Computed values

amorphous In-Ga-Zn-O (In:Ga:Zn = 2:1:1), O atom (bonded to 1 In, 1 Ga and 1 Zn; 2.74 Å from the defect) at an O vacancy holding one H (charge +1; as H on metal; the missing O was bonded to 2 In and 1 Ga; nearest metals In at 2.1 Å, In at 2.1 Å, Ga at 2.8 Å, Zn at 3.7 Å and Ga at 3.9 Å) by DFT (r2SCAN) (remark: not checked against measurements; a learned potential made the glass; includes a lasting rearrangement of the glass; without the cell's charged background, about 0.2 eV higher per unit of positive charge; with the core hole its sign may differ) -> initial-state chemical shift of the O 1s binding energy from its mean in the defect-free film 0.23 eV, initial-state O 1s core-level binding energy shift relative to the same atom in the defect-free structure 0.36 eV
amorphous indium zinc oxide with an atomic In:Zn ratio of 1:1, O atom (bonded to 3 In and 1 Zn; 3.15 Å from the defect) at an O vacancy (charge +2; the missing O was bonded to 4 In; nearest metals In at 2.3 Å, In at 2.3 Å, In at 2.3 Å, In at 2.5 Å and In at 3.3 Å) by DFT (r2SCAN) (remark: not checked against measurements; a learned potential made the glass; the structure isn't a minimum in HSE06; includes a lasting rearrangement of the glass; without the cell's charged background, about 0.2 eV higher per unit of positive charge; with the core hole its sign may differ) -> initial-state chemical shift of the O 1s binding energy from its mean in the defect-free film 0.30 eV, initial-state O 1s core-level binding energy shift relative to the same atom in the defect-free structure -0.04 eV
amorphous In-Ga-Zn-O (In:Ga:Zn = 1:2:1), O atom (bonded to 1 In, 1 Ga and 1 Zn; 2.98 Å from the defect) at an O vacancy (charge 0; the missing O was bonded to 2 Ga and 1 Zn; nearest metals Zn at 1.6 Å, Ga at 1.6 Å, Ga at 1.6 Å, Ga at 3.1 Å and Ga at 3.3 Å) by DFT (r2SCAN) (remark: not checked against measurements; a learned potential made the glass; with the core hole its sign may differ) -> initial-state chemical shift of the O 1s binding energy from its mean in the defect-free film -0.14 eV, initial-state O 1s core-level binding energy shift relative to the same atom in the defect-free structure -0.13 eV
amorphous indium gallium oxide with an atomic In:Ga ratio of 1:2, O atom (bonded to 2 In and 2 Ga; 3.70 Å from the defect) at interstitial H (charge -1; as a hydroxyl; nearest metals Ga at 2.5 Å, In at 2.6 Å, Ga at 2.7 Å, In at 2.7 Å and In at 3.5 Å) by DFT (r2SCAN) (remark: not checked against measurements; a learned potential made the glass; metals trap two of the electrons, and in HSE06 such forms are almost never as stable as charge +1; includes a lasting rearrangement of the glass; without the cell's charged background, about 0.2 eV higher per unit of positive charge; with the core hole its sign may differ) -> initial-state chemical shift of the O 1s binding energy from its mean in the defect-free film -0.39 eV, initial-state O 1s core-level binding energy shift relative to the same atom in the defect-free structure -0.37 eV
amorphous In-Ga-Zn-O (In:Ga:Zn = 3:1:2), O atom (bonded to 3 In and 1 Ga; 2.44 Å from the defect) at interstitial H (charge -1; as H on metal; nearest metals Ga at 1.7 Å, In at 1.9 Å, Zn at 2.2 Å, Ga at 3.0 Å and In at 3.4 Å) by DFT (r2SCAN) (remark: not checked against measurements; a learned potential made the glass; the structure isn't a minimum in HSE06; usually not the lowest form at this charge; without the cell's charged background, about 0.2 eV higher per unit of positive charge; with the core hole its sign may differ) -> initial-state chemical shift of the O 1s binding energy from its mean in the defect-free film 0.26 eV, initial-state O 1s core-level binding energy shift relative to the same atom in the defect-free structure -0.04 eV
amorphous indium zinc oxide with an atomic In:Zn ratio of 2:1, O atom (bonded to 4 In; 3.16 Å from the defect) at an O vacancy holding one H (charge +1; as H on metal; the missing O was bonded to 3 In; nearest metals In at 2.0 Å, In at 2.1 Å, In at 2.8 Å, In at 3.3 Å and In at 3.7 Å) by DFT (r2SCAN) (remark: not checked against measurements; a learned potential made the glass; without the cell's charged background, about 0.2 eV higher per unit of positive charge; with the core hole its sign may differ) -> initial-state chemical shift of the O 1s binding energy from its mean in the defect-free film 0.39 eV, initial-state O 1s core-level binding energy shift relative to the same atom in the defect-free structure 0.12 eV
amorphous InGaZnO4 (cooled at 3 K/ps), O atom (bonded to 1 In and 2 Ga; to 1 In and 3 Ga without the defect; 3.46 Å from the defect) at an O vacancy (charge 0; the missing O was bonded to 3 In and 1 Zn; nearest metals In at 1.4 Å, In at 2.0 Å, In at 2.7 Å, Zn at 2.7 Å and Ga at 3.1 Å) by DFT (r2SCAN) (remark: not checked against measurements; a learned potential made the glass; it may ionize in a larger cell; with the core hole its sign may differ) -> initial-state chemical shift of the O 1s binding energy from its mean in the defect-free film -0.20 eV, initial-state O 1s core-level binding energy shift relative to the same atom in the defect-free structure 0.04 eV
amorphous In-Ga-Zn-O (In:Ga:Zn = 1:1:4), O atom (bonded to 1 Ga and 3 Zn; 3.04 Å from the defect) at an O vacancy (charge 0; the missing O was bonded to 1 Ga and 3 Zn; nearest metals Zn at 1.5 Å, Ga at 1.6 Å, Zn at 2.2 Å, Zn at 2.6 Å and Zn at 2.8 Å) by DFT (r2SCAN) (remark: not checked against measurements; a learned potential made the glass; includes a lasting rearrangement of the glass; with the core hole its sign may differ) -> initial-state chemical shift of the O 1s binding energy from its mean in the defect-free film -0.16 eV, initial-state O 1s core-level binding energy shift relative to the same atom in the defect-free structure -0.04 eV
amorphous In-Ga-Zn oxide (In:Ga:Zn = 4:2:3), O atom (bonded to 2 In and 2 Zn; 2.92 Å from the defect) at an O vacancy holding one H (charge +1; as H on metal; the missing O was bonded to 3 In and 1 Zn; nearest metals In at 2.1 Å, In at 2.3 Å, Zn at 2.4 Å, In at 2.7 Å and Zn at 3.1 Å) by DFT (r2SCAN) (remark: not checked against measurements; a learned potential made the glass; without the cell's charged background, about 0.2 eV higher per unit of positive charge; with the core hole its sign may differ) -> initial-state chemical shift of the O 1s binding energy from its mean in the defect-free film -0.07 eV, initial-state O 1s core-level binding energy shift relative to the same atom in the defect-free structure 0.19 eV
amorphous In-Ga oxide (In:Ga = 3:1), O atom (bonded to 4 In; 3.74 Å from the defect) at an O vacancy (charge 0; the missing O was bonded to 3 In and 1 Ga; nearest metals In at 1.9 Å, In at 2.2 Å, In at 2.5 Å, Ga at 3.1 Å and Ga at 3.5 Å) by DFT (r2SCAN) (remark: not checked against measurements; a learned potential made the glass; it may ionize in a larger cell; includes a lasting rearrangement of the glass; with the core hole its sign may differ) -> initial-state chemical shift of the O 1s binding energy from its mean in the defect-free film -0.14 eV, initial-state O 1s core-level binding energy shift relative to the same atom in the defect-free structure -0.53 eV
amorphous indium gallium oxide with an atomic In:Ga ratio of 1:1, O atom (bonded to 3 In and 1 Ga; 3.19 Å from the defect) at an O vacancy holding two H (charge +2; as one H on metal and a hydroxyl; the missing O was bonded to 1 In and 2 Ga; nearest metals In at 2.0 Å, Ga at 2.2 Å, Ga at 2.2 Å, Ga at 3.2 Å and In at 3.3 Å) by DFT (r2SCAN) (remark: not checked against measurements; a learned potential made the glass; the structure isn't a minimum in HSE06; without the cell's charged background, about 0.2 eV higher per unit of positive charge; with the core hole its sign may differ) -> initial-state chemical shift of the O 1s binding energy from its mean in the defect-free film 0.21 eV, initial-state O 1s core-level binding energy shift relative to the same atom in the defect-free structure -0.03 eV
amorphous indium zinc oxide with an atomic In:Zn ratio of 1:5, O atom (bonded to 1 In and 3 Zn; 3.19 Å from the defect) at an O vacancy (charge +2; the missing O was bonded to 3 In; nearest metals In at 2.1 Å, In at 2.3 Å, In at 2.9 Å, Zn at 2.9 Å and Zn at 3.1 Å) by DFT (r2SCAN) (remark: not checked against measurements; a learned potential made the glass; includes a lasting rearrangement of the glass; without the cell's charged background, about 0.2 eV higher per unit of positive charge; with the core hole its sign may differ) -> initial-state chemical shift of the O 1s binding energy from its mean in the defect-free film 0.15 eV, initial-state O 1s core-level binding energy shift relative to the same atom in the defect-free structure -0.05 eV
amorphous In-Ga-Zn oxide (In:Ga:Zn = 1:3:2), O atom (bonded to 2 In and 1 Ga; 2.77 Å from the defect) at an O vacancy holding one H (charge +1; as H on metal; the missing O was bonded to 2 In, 1 Ga and 1 Zn; nearest metals Ga at 1.7 Å, In at 2.1 Å, In at 2.6 Å, Zn at 2.6 Å and Ga at 3.7 Å) by DFT (r2SCAN) (remark: not checked against measurements; a learned potential made the glass; without the cell's charged background, about 0.2 eV higher per unit of positive charge; with the core hole its sign may differ) -> initial-state chemical shift of the O 1s binding energy from its mean in the defect-free film 0.10 eV, initial-state O 1s core-level binding energy shift relative to the same atom in the defect-free structure 0.06 eV
amorphous In-Ga-Zn-O (In:Ga:Zn = 3:1:1), O atom (bonded to 1 Ga and 2 Zn; 3.11 Å from the defect) at an O vacancy (charge 0; the missing O was bonded to 2 In and 1 Zn; nearest metals In at 1.3 Å, In at 2.2 Å, Zn at 2.8 Å, Ga at 3.2 Å and In at 3.5 Å) by DFT (r2SCAN) (remark: not checked against measurements; a learned potential made the glass; includes a lasting rearrangement of the glass; with the core hole its sign may differ) -> initial-state chemical shift of the O 1s binding energy from its mean in the defect-free film 0.27 eV, initial-state O 1s core-level binding energy shift relative to the same atom in the defect-free structure 0.39 eV
amorphous gallium zinc oxide with an atomic Ga:Zn ratio of 1:5, O atom (bonded to 4 Zn; 2.80 Å from the defect) at interstitial H (charge -1; as H on metal; nearest metals Zn at 1.6 Å, Zn at 1.8 Å, Zn at 1.9 Å, Zn at 3.3 Å and Zn at 3.4 Å) by DFT (r2SCAN) (remark: not checked against measurements; a learned potential made the glass; usually not the lowest form at this charge; without the cell's charged background, about 0.2 eV higher per unit of positive charge; with the core hole its sign may differ) -> initial-state chemical shift of the O 1s binding energy from its mean in the defect-free film -0.02 eV, initial-state O 1s core-level binding energy shift relative to the same atom in the defect-free structure -0.30 eV
amorphous In-Ga-Zn oxide (In:Ga:Zn = 4:1:1), O atom (bonded to 3 In and 1 Zn; 2.60 Å from the defect) at an O vacancy holding two H (charge +2; as one H on metal and a hydroxyl; the missing O was bonded to 3 In and 1 Zn; nearest metals Zn at 1.9 Å, In at 2.1 Å, In at 2.2 Å, In at 2.4 Å and In at 3.6 Å) by DFT (r2SCAN) (remark: not checked against measurements; a learned potential made the glass; without the cell's charged background, about 0.2 eV higher per unit of positive charge; with the core hole its sign may differ) -> initial-state chemical shift of the O 1s binding energy from its mean in the defect-free film 0.19 eV, initial-state O 1s core-level binding energy shift relative to the same atom in the defect-free structure 0.35 eV
amorphous In-Ga-Zn-O (In:Ga:Zn = 2:1:3), O atom (bonded to 2 In and 2 Zn; 2.98 Å from the defect) at an O vacancy (charge +2; the missing O was bonded to 2 In, 1 Ga and 1 Zn; nearest metals In at 2.4 Å, In at 2.5 Å, Zn at 2.6 Å, Ga at 2.8 Å and Zn at 2.9 Å) by DFT (r2SCAN) (remark: not checked against measurements; a learned potential made the glass; without the cell's charged background, about 0.2 eV higher per unit of positive charge; with the core hole its sign may differ) -> initial-state chemical shift of the O 1s binding energy from its mean in the defect-free film -0.09 eV, initial-state O 1s core-level binding energy shift relative to the same atom in the defect-free structure 0.26 eV
amorphous In-Ga-Zn-O (In:Ga:Zn = 2:2:1), O atom (bonded to 3 In and 1 Zn; 3.38 Å from the defect) at interstitial H (charge -1; as a hydroxyl; nearest metals In at 2.5 Å, In at 2.7 Å, Ga at 2.8 Å, In at 2.8 Å and In at 2.9 Å) by DFT (r2SCAN) (remark: not checked against measurements; a learned potential made the glass; metals trap two of the electrons, and in HSE06 such forms are almost never as stable as charge +1; without the cell's charged background, about 0.2 eV higher per unit of positive charge; with the core hole its sign may differ) -> initial-state chemical shift of the O 1s binding energy from its mean in the defect-free film 0.58 eV, initial-state O 1s core-level binding energy shift relative to the same atom in the defect-free structure 0.12 eV
amorphous gallium zinc oxide with an atomic Ga:Zn ratio of 5:1, O atom (neighbours Ga at 1.90 Å (which has 4 O), Ga at 1.95 Å (5 O), Ga at 2.01 Å (5 O), Zn at 2.03 Å (5 O)), undefected host, quenched structure no. 1 by DFT (r2SCAN) (remark: not checked against measurements; a learned potential made the glass) -> initial-state chemical shift of the O 1s binding energy from its mean in the defect-free film 0.43 eV
In2O3 in the amorphous phase, O atom (bonded to 4 In; to 3 In without the defect; 3.40 Å from the defect) at an O vacancy holding one H (charge -1; as H on metal; the missing O was bonded to 3 In; nearest metals In at 1.8 Å, In at 1.9 Å, In at 2.2 Å, In at 3.5 Å and In at 3.5 Å) by DFT (r2SCAN) (remark: not checked against measurements; a learned potential made the glass; it may ionize in a larger cell; metals trap two of the electrons, and in HSE06 such forms are almost never as stable as charge +1; without the cell's charged background, about 0.2 eV higher per unit of positive charge; with the core hole its sign may differ) -> initial-state chemical shift of the O 1s binding energy from its mean in the defect-free film 0.06 eV, initial-state O 1s core-level binding energy shift relative to the same atom in the defect-free structure -0.06 eV
amorphous indium zinc oxide with an atomic In:Zn ratio of 5:1, O atom (neighbours In at 2.00 Å (which has 4 O), In at 2.03 Å (5 O), In at 2.19 Å (5 O); 3.04 Å from the defect) at an O vacancy (charge +2; the missing O was bonded to 1 In and 2 Zn; nearest metals In at 2.4 Å, Zn at 2.4 Å, Zn at 2.7 Å, In at 3.6 Å and In at 3.7 Å) by DFT (r2SCAN) (remark: not checked against measurements; a learned potential made the glass; without the cell's charged background, about 0.2 eV higher per unit of positive charge; with the core hole its sign may differ) -> initial-state chemical shift of the O 1s binding energy from its mean in the defect-free film 0.48 eV, initial-state O 1s core-level binding energy shift relative to the same atom in the defect-free structure 0.71 eV
amorphous indium gallium oxide with an atomic In:Ga ratio of 1:5, O atom (bonded to 3 Ga; 2.64 Å from the defect) at interstitial H (charge -1; as H on metal; nearest metals Ga at 1.6 Å, Ga at 2.0 Å, Ga at 2.4 Å, In at 3.1 Å and Ga at 3.2 Å) by DFT (r2SCAN) (remark: not checked against measurements; a learned potential made the glass; usually not the lowest form at this charge; without the cell's charged background, about 0.2 eV higher per unit of positive charge; with the core hole its sign may differ) -> initial-state chemical shift of the O 1s binding energy from its mean in the defect-free film 0.01 eV, initial-state O 1s core-level binding energy shift relative to the same atom in the defect-free structure -0.04 eV
amorphous In-Ga-Zn-O (In:Ga:Zn = 5:1:6), O atom (bonded to 2 In and 2 Zn; to 3 In and 1 Zn without the defect; 2.85 Å from the defect) at interstitial H (charge -1; as a hydroxyl; nearest metals In at 2.5 Å, In at 2.6 Å, Zn at 2.6 Å, Zn at 2.7 Å and In at 2.9 Å) by DFT (r2SCAN) (remark: not checked against measurements; a learned potential made the glass; it may ionize in a larger cell; metals trap two of the electrons, and in HSE06 such forms are almost never as stable as charge +1; includes a lasting rearrangement of the glass; without the cell's charged background, about 0.2 eV higher per unit of positive charge; with the core hole its sign may differ) -> initial-state chemical shift of the O 1s binding energy from its mean in the defect-free film -0.12 eV, initial-state O 1s core-level binding energy shift relative to the same atom in the defect-free structure 0.01 eV
amorphous In-Ga-Zn-O (In:Ga:Zn = 2:3:1), O atom (bonded to 2 In and 1 Ga; to 2 In and 2 Ga without the defect; 2.42 Å from the defect) at an O vacancy (charge +2; the missing O was bonded to 1 In and 2 Ga; nearest metals In at 2.2 Å, Ga at 2.2 Å, Ga at 2.3 Å, In at 3.4 Å and Zn at 3.4 Å) by DFT (r2SCAN) (remark: not checked against measurements; a learned potential made the glass; without the cell's charged background, about 0.2 eV higher per unit of positive charge; with the core hole its sign may differ) -> initial-state chemical shift of the O 1s binding energy from its mean in the defect-free film -0.35 eV, initial-state O 1s core-level binding energy shift relative to the same atom in the defect-free structure -0.25 eV